DFT results

With r²SCAN+rVV10, we obtain for monoclinic CaBiO2Cl (space group P21/m) a density of 5.71 g/cm³, an energy above competing phases of 13 meV/atom and a cohesive energy of 4.63 eV/atom.